Computed values

Crystal; Space group; Case; Functional; Remark; Result
(11-20) BaLa2Pt surface; R-3m; 4.2 Å thin film; optB88-vdW; doubtful: it includes the strain energy of another functional's geometry; surface energy 0.96 J/m²
Ba2AgSi; R3m; -; MACE-MPA-0 (machine-learned potential); -; "shear modulus (Hill average) 9.88 GPa; Young's modulus (Hill average) 25.39 GPa; elastic constant C11 51.02 GPa; elastic constant C12 13.02 GPa; elastic constant C13 10.23 GPa; elastic constant C33 22.30 GPa"
BeZn2Te2Se; Cm; -; HSE06; -; elastic Debye temperature 267.9 K
La3Au2Ag3; P-62m; (10-10) surface, 6.4 Å film; r2SCAN; -; "mean distance to the nearest neighbour 3.005 Å; distance between the film's outermost nuclei 4.660 Å; shortest distance between two atoms 2.890 Å"
Hf2Pd9Sn; P4/mmm; -; r²SCAN+SOC; -; density of states within about 0.4 eV of the Fermi level 0.162 states/eV per atom
CdZn2STe2; Imm2; -; r2SCAN; -; hole mass (harmonic mean over directions) 0.264 m_e
RbVP2S7; C2; -; TM; -; largest spin moment on one atom 1.763 μB
(11-20) Sr3SSe2 surface; P-3m1; 8.7 Å thin film; r²SCAN+D3(BJ)-ATM; -; surface energy 0.92 J/m²
Al2Te2ClI; Cm; Ti substituting for Al (next to 1 Cl), 1 in 12; rVV10; -; "net spin moment of the cell 1 μB; largest spin moment on one atom 0.779 μB"
La8Sb2SeS5; Fmmm; -; PET-MAD-S 1.6 (machine-learned potential); -; volume 28.1 Å³ per atom
(10-10) Sc6PdSi2 surface; P-62m; 18.9 Å thin film; SevenNet-l3i5 (machine-learned potential); -; surface energy 0.86 J/m²
MoRu6Al5; Immm; -; vdW-DF3-opt2; doubtful: it includes the strain energy of another functional's geometry; formation energy -0.57 eV per atom
ScIn6GaN8; C2/m; neutral vacant indium site (Va_In) (site 1 of 3), 32 atoms per supercell; HSE06; -; "calculated widest gap near the Fermi level 1.316 eV; calculated gap between filled and empty levels 0.000 eV"
La2OS2; Ibam; neutral native lanthanum interstitial (La_i), 30-atom cell, μi = μi(pure element); PBEsol; -; formation energy 2.56 eV
CaLa2Te3; P-3m1; (10-10) surface, 7.8 Å film; PET-OMAD-S (machine-learned potential); -; surface energy 0.82 J/m²
Ti2W2C3; R3m; neutral vacant carbon site (Va_C) (next to 6 Ti), 28 atoms per supercell; HSE06; doubtful: the average over energy may be far from the value at the Fermi level itself, and can even change the other way; density of states within about 0.4 eV of the Fermi level 0.319 states/eV per atom
(010) Hf2TiMoN2 surface; Amm2; 14.9 Å thin film; PBEsol; -; work function 3.76 eV
(001) Cr3C surface; Pnma; 4.5 Å thin film; HSE06; doubtful: it includes the strain energy of another functional's geometry; surface energy 2.93 J/m²
(010) Cu4ZnAl surface; C2/m; 5.2 Å thin film; HSE06; -; density of states within about 0.2 eV of the Fermi level 0.259 states/eV per atom
SrGe2I6; -; neutral vacant iodine site (Va_I) (next to 1 Ge and 2 Sr) in a sheet, 27 atoms per supercell; r2SCAN; doubtful; electron affinity 3.77 eV
LaZnAl; C2/m; -; r2SCAN; -; density of states within about 0.4 eV of the Fermi level 0.489 states/eV per atom
ScPd5Al4; P4/mmm; tungsten-for-scandium substitution (W_Sc), 1 out of 4; r2SCAN; -; substitution energy 3.17 eV
NbIr2Rh; P4/mmm; -; PBEsol; -; formation energy -0.60 eV per atom
(110) Zr2Co3Si4 surface; Cmce; 4.8 Å thin film; r²SCAN+rVV10; -; density of states within about 0.2 eV of the Fermi level 0.710 states/eV per atom